{"formula": "C_3≡N configuration, N substituting for the dangling-bond Si, near the SiO2/4H-SiC(11-20) interface", "case": "depth 0.8 Å in 4H-SiC, interface 2", "xc": "HISS", "remark": "one site in one model; one charge is only metastable; the same calculation in HSE06 missed its lab check", "transition level above valence band of 4H-SiC (+2/+1) [eV]": -0.14, "transition level above valence band of 4H-SiC (0/-1) [eV]": 3.76, "transition level above valence band of 4H-SiC (0/-2) [eV]": 3.72, "transition level above valence band of 4H-SiC (-1/-2) [eV]": 3.68}